First-principles data

Compound; Symmetry; System; Method; Remark; Result
BiSb3Se3Te3; Cm, no. 8; neutral antisite Bi on the Se sublattice (Bi(Se)) (next to 3 Bi and 3 Sb), 30-atom simulation cell; DFT-HSE06; doubtful; "net spin magnetisation per cell 0.497 μ_B; highest spin moment of any atom 0.107 μ_B"
MnS; I-4m2, no. 119; Ga substitutional on Mn (Ga(Mn)), 1-in-16 replacement; DFT-r2SCAN; -; "net spin magnetisation per cell 4 μ_B; highest spin moment of any atom 4.131 μ_B"
Sc3InAl2N6; P3m1, no. 156; neutral Sc-site vacancy (V(Sc)) (site 3 of 3), 48-atom simulation cell; DFT-PBEsol; doubtful; net spin magnetisation per cell 0.941 μ_B
matlockite-type BaFBr; -; Te substitutional on Br (Te(Br)), with 12.5% tellurium; PBE+D3(BJ); -; "net spin magnetisation per cell 1 μ_B; highest spin moment of any atom 0.772 μ_B"
Cd2InGa3O8; R-3m, no. 166; N substitutional on O (N(O)) (next to 1 Cd and 3 Ga), 1-in-16 replacement; DFT-PBEsol; -; "net spin magnetisation per cell 0.998 μ_B; highest spin moment of any atom 0.425 μ_B"
ordered In0.5Ga0.5Se; P-6m2, no. 187; neutral interstitial F (F(i)), 32-atom simulation cell; DFT (LDA); doubtful; "net spin magnetisation per cell 0.000 μ_B; highest spin moment of any atom 0.000 μ_B"
ScGaAlInO6; R3, no. 146; Hg substitutional on Al (Hg(Al)), 1-in-4 replacement; rVV10; -; "net spin magnetisation per cell 1 μ_B; highest spin moment of any atom 0.185 μ_B"
HfZr2TiO8; Fmm2, no. 42; Cl substitutional on O (Cl(O)) (4-fold site), 1-in-16 replacement; DFT-PBEsol; doubtful: it relaxed to a cell whose proportions differ from the given one's by over 8%; "net spin magnetisation per cell 1 μ_B; highest spin moment of any atom 0.429 μ_B"
Hf3ZrO8; Amm2; neutral Hf vacancy (site 1 of 2), 24-atom cell; optB86b-vdW; -; "net spin magnetisation per cell 2.078 μ_B; highest spin moment of any atom 0.590 μ_B"
ordered CdSe0.2Te0.8; R3m, no. 160; Bi substitutional on Te (Bi(Te)) (site 1 of 4), 1-in-16 replacement; DFT (LDA); doubtful: the moment doesn't fit the electron count, so bands are partly filled on this k-mesh; "net spin magnetisation per cell 0.581 μ_B; highest spin moment of any atom 0.285 μ_B"
SrMgSe2; R-3m, no. 166; Ag substitutional on Sr (Ag(Sr)), -1.5% biaxial strain in the (0001) plane (cubic {111}), 1 in 7 substituted; DFT-PBEsol; doubtful; "net spin magnetisation per cell 0.189 μ_B; highest spin moment of any atom 0.029 μ_B"
RbMgBO3; P63/mmc; Zn substituting for B, 1 in 6; TPSS; -; "net spin magnetisation per cell 0.926 μ_B; highest spin moment of any atom 0.138 μ_B"
ordered Zr0.5Ti0.5O2; C2/m, no. 12; Sb substitutional on Ti (Sb(Ti)), 1-in-6 replacement; DFT-PBE; doubtful: the moment doesn't fit the electron count, so bands are partly filled on this k-mesh; "net spin magnetisation per cell 0.740 μ_B; highest spin moment of any atom 0.118 μ_B"
InAlPAs; R3m, no. 160; neutral native As interstitial (As(i)), 32-atom simulation cell; DFT-PBE; doubtful; "net spin magnetisation per cell 0.177 μ_B; highest spin moment of any atom 0.035 μ_B"
Hf3GeO8; P-43m, no. 215; neutral Hf-site vacancy (V(Hf)), 24-atom simulation cell; DFT-PBE; -; "net spin magnetisation per cell 4 μ_B; highest spin moment of any atom 0.473 μ_B"
hexagonal Li3P; P63/mmc; Cd substituting for Li (9-fold site), under +2% of biaxial strain in the (0001) plane, 1 in 54; DFT-HSE06; doubtful; net spin magnetisation per cell 1 μ_B